First-principles data

Q: What does harmonic transition-state theory on optB88-vdW//rev-vdW-DF2 give for CH2NH2* → CH2NH* + H* on Al/Ni-terminated NiAl(110) (remark: the same calculation in rev-vdW-DF2 missed its lab check on barriers)?
A: The log10 k_f(200 °C) in s⁻¹ is 4.0, the log10 k_f(300 °C) in s⁻¹ is 5.6, the log10 k_f(400 °C) in s⁻¹ is 6.7 and the log10(k_rev/s⁻¹) at 300 °C, per site at unit coverages is 4.8.

Q: What does harmonic transition-state theory on RPBE//rev-vdW-DF2 give for the fragmentation SiH3SiH2SiH2(a) → SiH2SiH2(a) + SiH3(a) on (210)-oriented TiSi with silicon termination (axis convention b < c < a) (remark: an adsorbate has partly split)?
A: The log10 k_f(200 °C) in s⁻¹ is 7.1, the log10 k_f(300 °C) in s⁻¹ is 8.2 and the log10 k_f(400 °C) in s⁻¹ is 8.9.

Task: estimate the harmonic transition-state theory on r2SCAN+rVV10//rev-vdW-DF2 result for the reaction Mo(CH2CHCH2)Cp(CO)2* + O* → Mo(CH2CHCH2)(CO)2* + cyclo[CH(O)CHCHCHCH]* on Mo(321) (remark: the same calculation in rev-vdW-DF2 missed its lab check on barriers; the barrier may be far too high, as the path may not begin at the reactant's lowest pose; only an estimate, as no saddle converged).
Answer: log10 of the forward rate constant in s⁻¹ at 200 °C, per site at unit coverages -31.4, log10 of the forward rate constant in s⁻¹ at 300 °C, per site at unit coverages -23.4, log10 of the forward rate constant in s⁻¹ at 400 °C, per site at unit coverages -17.9 and log10(k_rev/s⁻¹) at 300 °C, per site at unit coverages -20.1

Task: estimate the harmonic transition-state theory on RPBE//rev-vdW-DF2 result for the breakup of the adsorbed Rh(hfac)(CO) complex into surface-bound Rh(CO) and hfac fragments on the rhodium (211) surface (hfac: hexafluoroacetylacetonate).
Answer: log10 k_f(200 °C) in s⁻¹ 1.0, log10 k_f(300 °C) in s⁻¹ 2.9, log10 k_f(400 °C) in s⁻¹ 4.3 and log10(k_rev/s⁻¹) at 300 °C, per site at unit coverages 7.0

Q: What does harmonic transition-state theory on rev-vdW-DF2 give for the reaction Zn(C2H5)(dmap)* → Zn(C2H5)* + dmap* on Cu(111) (dmap: 1-dimethylamino-2-propoxide) (remark: this method missed its lab check on barriers; DFT didn't follow the whole path)?
A: The log10 k_f(200 °C) in s⁻¹ is 9.6, the log10 k_f(300 °C) in s⁻¹ is 10.1, the log10 k_f(400 °C) in s⁻¹ is 10.5, the log10(k_rev/s⁻¹) at 300 °C, per site at unit coverages is 8.3 and the log10 of the reaction probability per incident gas molecule at 300 °C is 0.0.

Task: estimate the harmonic transition-state theory on rev-vdW-DF2 result for the reaction cyclo[CH(SiI)CHCHCHCH]* → (Cp)* + SiI* on Ni-terminated δ-Ni2Si(100) (axes b < a < c) (remark: this method missed its lab check on barriers).
Answer: log10 k_f(200 °C) in s⁻¹ 7.6, log10 k_f(300 °C) in s⁻¹ 8.6 and log10 k_f(400 °C) in s⁻¹ 9.4

Q: What does harmonic transition-state theory on r2SCAN+rVV10//rev-vdW-DF2 give for the reaction cyclo[CCCHCHCHCH]* → cyclo[CCCCHCHCH]* + H* on Ir(211) (remark: the same calculation in rev-vdW-DF2 missed its lab check on barriers)?
A: The log10 k_f(200 °C) in s⁻¹ is 2.7, the log10 k_f(300 °C) in s⁻¹ is 4.6, the log10 k_f(400 °C) in s⁻¹ is 5.9 and the log10(k_rev/s⁻¹) at 300 °C, per site at unit coverages is 1.6.

Task: estimate the harmonic transition-state theory on RPBE//rev-vdW-DF2 result for the reaction Ti(C2H5)Cl3* → Ti(C2H4)Cl3* + H* on Al-terminated γ-TiAl(110) (remark: further bonds break past the saddle).
Answer: log10 k_f(200 °C) in s⁻¹ 5.0, log10 k_f(300 °C) in s⁻¹ 6.4, log10 k_f(400 °C) in s⁻¹ 7.4 and log10(k_rev/s⁻¹) at 300 °C, per site at unit coverages 8.2

Q: What does harmonic transition-state theory on rev-vdW-DF2 give for the reaction Ru(C6H6)(chd)* + O* → Ru(cyclo[CH2CHCHCHCHCH])(C6H6)* + OH* on Ru(0001) (chd: 1,3-cyclohexadiene) (remark: this method missed its lab check on barriers)?
A: The log10 of the forward rate constant in s⁻¹ at 200 °C, per site at unit coverages is -7.7, the log10 of the forward rate constant in s⁻¹ at 300 °C, per site at unit coverages is -4.1, the log10 of the forward rate constant in s⁻¹ at 400 °C, per site at unit coverages is -1.5 and the log10(k_rev/s⁻¹) at 300 °C, per site at unit coverages is -20.3.

Task: estimate the harmonic transition-state theory on optB88-vdW//rev-vdW-DF2 result for the elementary step *Al(N(CH3)2)2I → *Al(N(CH3)2)I + *N(CH3)2 over the Al-terminated Al3Ta (110) facet (remark: the same calculation in rev-vdW-DF2 missed its lab check on barriers).
Answer: log10 k_f(200 °C) in s⁻¹ 3.1, log10 k_f(300 °C) in s⁻¹ 4.9, log10 k_f(400 °C) in s⁻¹ 6.2, log10(k_rev/s⁻¹) at 300 °C, per site at unit coverages 7.1 and log10 of the reaction probability per incident gas molecule at 300 °C 0.0

Q: What does harmonic transition-state theory on optB88-vdW//rev-vdW-DF2 give for Al–Me-amd bond scission in Al(Me-amd)I2* to AlI2* + Me-amd* on the Al/Co-terminated CoAl(110) slab (Me-amd: N,N'-dimethylacetamidinate) (remark: the same calculation in rev-vdW-DF2 missed its lab check on barriers; an adsorbate has partly split; close to its periodic image, so may depend on the cell's size; only an estimate, as no saddle converged; further bonds break past the saddle)?
A: The log10 k_f(200 °C) in s⁻¹ is -17.1, the log10 k_f(300 °C) in s⁻¹ is -12.2 and the log10 k_f(400 °C) in s⁻¹ is -8.8.

Q: What does harmonic transition-state theory on RPBE//rev-vdW-DF2 give for the reaction NiCl2* + Si* → NiCl* + SiCl* on Si-terminated NiSi2(111) (remark: the path may rise further; the barrier may be too low, as DFT didn't follow the whole path; a lower minimum lies just before the saddle; only an estimate, as no saddle converged)?
A: The log10 of the forward rate constant in s⁻¹ at 200 °C, per site at unit coverages is 10.6, the log10 of the forward rate constant in s⁻¹ at 300 °C, per site at unit coverages is 10.9 and the log10 of the forward rate constant in s⁻¹ at 400 °C, per site at unit coverages is 11.1.